Simulation summary

* CoCu in P-6m2, hexagonal: PET-OMat-S (machine-learned potential) (remark: without LO-TO splitting) highest optical phonon frequency at Γ 262 1/cm
* Al4AsP3 in P-43m, cubic: MACE-MPA-0 (machine-learned potential) (remark: without LO-TO splitting) highest optical phonon frequency at Γ 402 1/cm
* GeSi2 in I-4m2, tetragonal, -2% uniaxial strain along [001]: PET-OMAD-S (machine-learned potential) (remark: without LO-TO splitting) highest optical phonon frequency at Γ 480 1/cm
* IrCoSi4 in P4/mmm, tetragonal: SevenNet-l3i5 (machine-learned potential) (remark: doubtful: it relaxed to a cell whose proportions differ from the given one's by over 8%; without LO-TO splitting) highest optical phonon frequency at Γ 385 1/cm
* CdSc2O4 in Fd-3m, cubic: GGA-PBEsol (remark: without LO-TO splitting) highest optical phonon frequency at Γ 625 1/cm
* Ge2Sn in P-3m1, trigonal: LDA (remark: without LO-TO splitting) highest optical phonon frequency at Γ 261 1/cm
* In2Sc3N5 in Immm, orthorhombic: PET-OMAD-S (machine-learned potential) (remark: without LO-TO splitting) highest optical phonon frequency at Γ 601 1/cm
* ZrSnSe4, nanosheet, +1.5% biaxial strain in its plane: PET-OMat-S+D3(BJ) (machine-learned potential) (remark: without LO-TO splitting) highest optical phonon frequency at Γ 247 1/cm
* Sc2Ga3Al3N8 in Pm, monoclinic: PET-OMAD-S (machine-learned potential) (remark: without LO-TO splitting) highest optical phonon frequency at Γ 772 1/cm
* Mg2STe in P3m1: PET-OMat-S (machine-learned potential) (remark: without LO-TO splitting) highest optical phonon frequency at Γ 333 1/cm
* Pt2NCl in P-4m2, tetragonal: PET-OMat-S (machine-learned potential) (remark: without LO-TO splitting) highest optical phonon frequency at Γ 709 1/cm
* rock-salt HfN in Fm-3m, cubic: GGA-PBEsol (remark: without LO-TO splitting) highest optical phonon frequency at Γ 511 1/cm
* ZnSnO2 in P4mm, tetragonal: PBE+D3(BJ) (remark: without LO-TO splitting) highest optical phonon frequency at Γ 518 1/cm
* PdCu3InBi in P-6m2: PET-MAD-S 1.6 (machine-learned potential) (remark: without LO-TO splitting) highest optical phonon frequency at Γ 188 1/cm
* Mg2SSe in R-3m, rhombohedral: PET-OMat-S (machine-learned potential) (remark: without LO-TO splitting) highest optical phonon frequency at Γ 337 1/cm
* CsLiNb2O6 in R32, rhombohedral: SevenNet-0 (machine-learned potential) (remark: without LO-TO splitting) highest optical phonon frequency at Γ 813 1/cm
* HfSiTe, sheet: GGA-PBEsol (remark: without LO-TO splitting) highest optical phonon frequency at Γ 319 1/cm
* WMoO6 in P4/mmm, tetragonal: GGA-PBE (remark: without LO-TO splitting) highest optical phonon frequency at Γ 899 1/cm
* MgHgZnS3 in P3m1, trigonal: PET-MAD-S 1.6 (machine-learned potential) (remark: without LO-TO splitting) highest optical phonon frequency at Γ 312 1/cm
* anti-NiAs-type NbN, -2% biaxial strain in the (10-10) plane: GGA-PBEsol (remark: without LO-TO splitting) highest optical phonon frequency at Γ 699 1/cm
* Heusler TiNi2Al: r²SCAN (remark: without LO-TO splitting) highest optical phonon frequency at Γ 333 1/cm
* VTiNbO6 in Cm, monoclinic: MACE-MPA-0 (machine-learned potential) (remark: without LO-TO splitting) highest optical phonon frequency at Γ 730 1/cm
* BaSnN3 in Pm-3m, cubic: PET-MAD-S 1.6 (machine-learned potential) (remark: without LO-TO splitting) highest optical phonon frequency at Γ 654 1/cm
* TlAlSSe in R3m, rhombohedral: PET-OMat-S (machine-learned potential) (remark: without LO-TO splitting) highest optical phonon frequency at Γ 348 1/cm